RPBE on rescaled r2SCAN geometries gives one fluorine atom introduced into the amorphous Ta4N5 structure (single structural model, most stable position, neighboring tantalum atoms at 2.08, 2.27 and 2.30 Å, no zero-point correction) (remark: not checked against measurements; a most stable site has a host atom moved to another place, and a lower one may have been missed; a learned potential made the glass) a dissolution energy per atom from gaseous F2 at the most stable site of -3.43 eV.

PBEsol on rescaled r2SCAN geometries gives one fluorine atom introduced into the amorphous Ru50Ta50 structure (in one cell, at the most stable site, with nearby atoms Ta 2.15, Ta 2.16, Ru 2.28, Ta 2.28, Ta 2.68 Å away, without zero-point energy) (remark: not checked against measurements; a learned potential made the glass) a dissolution energy per atom from gaseous F2 at the most stable site of -1.59 eV.

PBEsol on rescaled r2SCAN geometries predicts that one oxygen atom introduced into the amorphous Ta4N5 structure (single structural model, most stable position, neighboring tantalum atoms at 1.97, 2.15 and 2.20 Å, no zero-point correction) (remark: not checked against measurements; a most stable site has a host atom moved to another place, and a lower one may have been missed; a learned potential made the glass) has an E_sol (most stable site, per atom, vs. triplet O2 gas) of -4.38 eV.

PBEsol on rescaled r2SCAN geometries predicts that one oxygen atom introduced into the amorphous Ru70Ta30 structure (mean across simulation boxes, uncorrected for zero-point motion) (remark: not checked against measurements; a most stable site has a host atom moved to another place, and a lower one may have been missed; a learned potential made the glass) has an E_sol (most stable site, per atom, vs. triplet O2 gas) of -2.73 eV.